Task: estimate the r2SCAN meta-GGA result for the (10-11) surface of Nb2Mn3Ni in P63/mmc (ending in Nb over NbMn).
Answer: work function 4.08 eV